Simulation summary

Within r2SCAN, an O atom (bonded to 2 In and 2 Ga; 2.39 Å from the defect) at an O vacancy holding one H (charge -1; as H on metal; the missing O was bonded to 3 In and 1 Ga; nearest metals In at 1.9 Å, Ga at 2.1 Å, In at 2.1 Å, In at 2.6 Å and In at 3.3 Å) in amorphous In-Ga oxide (In:Ga = 2:1) (remark: such values missed their lab check; a learned potential made the glass; the structure isn't a minimum in HSE06; it may ionize in a larger cell; metals trap two of the electrons, and in HSE06 such forms are almost never as stable as charge +1) is found to have a ¹⁷O C_Q of 1.85 MHz and an asymmetry parameter of the nuclear quadrupole interaction of 0.42.

A pair made of a Ta-on-Zr substitution and a N-on-O substitution (Ta_Zr–N_O) in monoclinic ZrO2 (charge +1, spin 1/2, on the O site with 3 Zr at a mean 2.09 Å, about C1 symmetry, nucleus: O with 3 Zr at 2.06 to 2.15 Å, 2.82 Å from the atom with the most spin) was studied in r2SCAN on HSE06 geometries (remark: this charge is never the stable one), where its ¹⁷O nuclear quadrupole coupling e²Qq/h equals 0.63 MHz and its net unpaired spin inside the atomic Voronoi polyhedron equals 0.026 electrons.

A Sn-on-N substitution (Sn_N) in V2N (P-31m, #162) (the lowest of the inequivalent sites, rich limits set by the pure elements or spontaneous vacancies, ignoring other compounds) was studied in r2SCAN (remark: not checked against measurements), where its heat of solution of bulk tin at the V-rich limit equals 5.92 eV and its heat of solution of bulk tin at the N-rich limit equals 9.21 eV.

Within PW6B95-D3(BJ)//ωB97X-D3(BJ), the gas-phase silylation TaI5 + SiHCl3 → Ta(SiCl3)I4 + HI (remark: not checked against measurements; an atom bridges the metal and another atom in the product) is found to have an enthalpy change from reactants to products at 298 K of 91.2 kJ mol⁻¹.

Within HSE06-D3(BJ)//r2SCAN+rVV10 with a ωB97M-V cluster correction, the etch step (*Ge)2(*GeBr)GeBr + MeOH(g) → (*Ge)2(*GeBr)Ge(OCH3) + HBr(g) (MeOH replacing Br) on (2×1) Ge(100) with one bromine atom chemisorbed on each atom of the surface dimers (1.28 nm² cell) (remark: not checked against measurements) is found to have a reactant adsorption energy (negative if bound) of -0.21 eV, a net energy change from isolated reactants to isolated products of 0.71 eV, an adsorbed product complex energy with respect to the isolated reactants of 0.45 eV and an E_des of the gaseous product of 0.26 eV.

an N-containing O vacancy near the interface of Al2O3 on an As-terminated In0.5Ga0.5As(001) surface (1.0 Å into the amorphous Al2O3 from interface 1, the upper As-terminated (001) face of In0.5Ga0.5As against Al2O3) was studied in TASK (remark: one site in one model; shallow levels aren't counted), where its stable charge state for EF from EV to EC in In0.5Ga0.5As equals -1 e.

An ordered monolayer of the phosphonic acid C18H39O3P (R-PO(OH)2 → RPO3* + H2, R = octadecyl) on adsorbate-free Ag(111) surface (3.47 molecules per nm², 1 per cell) was studied in r2SCAN+rVV10 on rev-vdW-DF2 geometries (remark: not checked against measurements), where its average reaction energy per adsorbate (uncoated surface and gas as reference, negative = favourable) equals -1.60 eV and its substrate workfunction (WF) before SAM deposition equals 4.51 eV.

the reaction of aqueous HF2⁻ with Si(SiH3)3-Cl (a cluster model of Si after halogen etching) that breaks the Si-Cl bond (3 further explicit waters, etchant at 1 mol/L, associative path) was studied in ωB97M-V/SMD//B3LYP-D4 (remark: this method missed its lab check), where its ΔE‡_elec(gas) contribution to ΔG‡ (25 °C) equals -109.1 kJ mol⁻¹, its implicit solvation contribution to the free energy barrier at 25 °C equals 66.0 kJ mol⁻¹, its ZPE correction to the activation free energy at 25 °C equals 9.9 kJ mol⁻¹, its ΔH_therm contribution to ΔG‡(25 °C) equals 3.1 kJ mol⁻¹ and its -TΔS term in the Gibbs free energy barrier at 25 °C equals 48.1 kJ mol⁻¹.

Y on Al's site next to a vacancy of Al in wurtzite AlN (P63mc) (charge -3, atom: Y with 5 N at 2.08 to 2.48 Å, part of the defect) was studied in r2SCAN ΔSCF (remark: such values missed their lab check, which had only other elements), where its Y 3d core-level binding energy shift relative to substitutional Y on the Al site in charge state 0 equals -1.54 eV, its initial-state contribution to the Y 3d core-level shift relative to substitutional Y on the Al site in charge state 0 equals -1.52 eV and its final-state screening term in ΔEB(Y 3d) relative to Y_Al(q = 0) equals -0.02 eV.

A pair made of the Si vacancy and a P-on-Si substitution (V_Si–P_Si) in zinc-blende SiGe (an ordered alloy, net spin 2 μB at charge -1 and 1 μB at charge -2) was studied in HSE06 (remark: the same atoms are lower as another defect; the spin is unsure; such values missed their lab check), where its E_rel (q = -1, from the q = -2 geometry) equals 0.18 eV, its Huang–Rhys factor in charge state -1, starting from the geometry of charge state -2 equals 15, its effective phonon energy ħΩ in charge state -1, along the -1/-2 configuration coordinate equals 12 meV, its E_rel (q = -2, from the q = -1 geometry) equals 0.16 eV, its Huang–Rhys factor in charge state -2, starting from the geometry of charge state -1 equals 14 and its effective phonon energy ħΩ in charge state -2, along the -1/-2 configuration coordinate equals 12 meV.

Within rev-vdW-DF2//r2SCAN+rVV10, the ligand transfer F* + AlCl(CH3)2 → CH3* + AlFCl(CH3), which hands CH3 to a top Hf atom (originally bonded to 5 F and 3 O) on surface-fluorinated monoclinic HfO2(-111) (F coverage: 18.3 atoms/nm²) (1.31 nm² cell) (remark: not checked against measurements; the starting site has a lower form; the surface is metastable, as it has a lower form) is found to have an energy of the most stable bound state found, relative to the separated reactants of -1.52 eV.

Within r2SCAN, Zn2SnO4 (P4122) doped with Sb on 6.25% of the Sn sites (7.7×10²⁰ cm⁻³) (periodic array of neutral dopants, at the undoped r2SCAN lattice, no spin-orbit coupling) (remark: not checked against measurements) is found to have a band velocity renormalization v/v_undoped at the Fermi surface (corrected for Brillouin-zone folding) of 1, a spectral weight of the unfolded band at the Fermi surface of 96 %, an antimony admixture in the band at the Fermi energy of 4.5 % and a site-projected band weight at the Fermi surface (replaced atom, before doping) of 1.3 %.

β-Si3N4(0001) with 6.0 NH2 and 6.0 NH per nm², after adsorbing 1.3 HF per nm² (1.50 nm² cell) was studied in HSE06//r2SCAN+rVV10, where its highest occupied energy level in the top half of the slab with respect to vacuum equals -5.06 eV and its local LUMO energy in the slab's upper half (vacuum level as zero) equals -0.67 eV.

Within HSE06 on r2SCAN geometries, a Ga atom (bonded to 4 O; 2.97 Å from the defect) at interstitial H (charge -1; as a hydroxyl; nearest metals Zn at 2.4 Å, Zn at 2.5 Å, Ga at 2.5 Å, In at 2.8 Å and Ga at 3.0 Å) in amorphous In-Ga-Zn oxide (In:Ga:Zn = 2:1:3) (remark: such values missed their lab check; a learned potential made the glass; metals trap two of the electrons, and in HSE06 such forms are almost never as stable as charge +1; includes a lasting rearrangement of the glass) is found to have a gallium-71 quadrupolar coupling C_Q of 14.5 MHz.

An O atom (bonded to 1 Ga and 3 Zn; to 1 Ga and 2 Zn without the defect; 2.97 Å from the defect) at interstitial H (charge -1; as a hydroxyl; nearest metals Zn at 2.4 Å, Zn at 2.4 Å, Zn at 2.6 Å, Zn at 2.7 Å and Zn at 3.2 Å) in amorphous gallium-zinc oxide (1:1 Ga:Zn) was studied in r2SCAN (remark: not checked against measurements; a learned potential made the glass; metals trap two of the electrons; includes a lasting rearrangement of the glass; without the cell's charged background, about 0.2 eV higher per unit of positive charge; with the core hole its sign may differ), where its O 1s binding energy shift without final-state effects, relative to the O average in the defect-free film equals 0.05 eV and its O 1s binding energy shift without final-state effects, relative to the same atom in the absence of the defect equals -0.01 eV.

The reaction O-AlMeCl* + H2O → O-AlMe(OH)* + HCl (co-reactant's ligand exchange; following O-H* + AlMe2Cl → O-AlMeCl* + CH4; the grafted Al is bonded to one O and one OH of the surface) on (101) face of α-cristobalite (SiO2) bearing 4.9 single silanols (≡Si–OH) per square nanometre (1.63 nm² cell) was studied in transition-state theory on HSE06-D3(BJ)//r2SCAN+rVV10 (remark: r2SCAN+rVV10 missed its lab check on barriers; a higher saddle may lie on the way), where its log10 of the number of barrier crossings per second per free site from the gas at 1 Torr and 300 °C equals -1.0, its log10 of the number of barrier crossings per second per free site from the gas at 1 Torr and 400 °C equals -0.6, its log10 surface reaction rate constant (s⁻¹, from the adsorbed state, 100 °C) equals -5.7, its log10 surface reaction rate constant (s⁻¹, from the adsorbed state, 200 °C) equals -1.8, its log10 surface reaction rate constant (s⁻¹, from the adsorbed state, 300 °C) equals 0.7 and its log10 surface reaction rate constant (s⁻¹, from the adsorbed state, 400 °C) equals 2.4.